| Compound | Space group | Case | Theory | Result |
|---|---|---|---|---|
| BaZn2AgGe | I4mm | - | DFT-PBEsol | lowest optical phonon at the zone centre (negative if imaginary) 66.57 cm⁻¹ |
| MgCd5S3Se3 | P3m1 | - | DFT-PBEsol | lowest optical phonon at the zone centre (negative if imaginary) 23.19 cm⁻¹ |
| La4O4TeS | Cmmm | - | DFT (r2SCAN) | lowest optical phonon at the zone centre (negative if imaginary) 47.81 cm⁻¹ |
| BeCdZnTe2Se | C2 | - | DFT (r2SCAN) | lowest optical phonon at the zone centre (negative if imaginary) 45.43 cm⁻¹; mean electronic relative permittivity 7.141; long-wavelength refractive index (mean over directions) 2.672 |
| HfTiNb2Ge2 | I4mm | - | PET-MAD-S 1.6 (machine-learned potential) | lowest optical phonon at the zone centre (negative if imaginary) 95.85 cm⁻¹ |
| ordered MgSe0.125Te0.875 | P3m1 | - | DFT-PBEsol | lowest optical phonon at the zone centre (negative if imaginary) 17.31 cm⁻¹ |
| 2H-YCuO2 | P6_3/mmc | +1.6% [0001] uniaxial strain | DFT-PBEsol | lowest optical phonon at the zone centre (negative if imaginary) 42.83 cm⁻¹; mean electronic relative permittivity 5.054; long-wavelength refractive index (mean over directions) 2.248 |
| LiGeP2 | I-42d | - | DFT-PBEsol | lowest optical phonon at the zone centre (negative if imaginary) 34.89 cm⁻¹ |
| GaAlB2As4 | Amm2 | - | MACE-MPA-0+D3(BJ) (machine-learned potential) | lowest optical phonon at the zone centre (negative if imaginary) 73.18 cm⁻¹ |
| BaPtAu4 | Cmmm | - | DFT-PBEsol | lowest optical phonon at the zone centre (negative if imaginary) 48.60 cm⁻¹ |
| VZnGa2 | P4/mmm | - | hybrid DFT (HSE06) | lowest optical phonon at the zone centre (negative if imaginary) 140.3 cm⁻¹ |
| Cd2Pb2SSe3 | P3m1 | - | SevenNet-0 (machine-learned potential) | lowest optical phonon at the zone centre (negative if imaginary) 11.15 cm⁻¹ |
| Sb2Se2Te | R-3m | uniaxially strained by -3% along [11-20], zero transverse strain | PET-OMat-S+D3(BJ) (machine-learned potential) | lowest optical phonon at the zone centre (negative if imaginary) 59.10 cm⁻¹ |
| Ta3CrRu4 | Im-3m | - | PET-OMat-S (machine-learned potential) | lowest optical phonon at the zone centre (negative if imaginary) 45.09 cm⁻¹ |
| Cu10InSn | C2/m | -2.4% biaxial strain in the (010) plane, other dimensions held | DFT-PBEsol | lowest optical phonon at the zone centre (negative if imaginary) 52.56 cm⁻¹ |
| HfZr3N2 | Amm2 | - | SevenNet-l3i5 (machine-learned potential) | lowest optical phonon at the zone centre (negative if imaginary) 41.19 cm⁻¹ |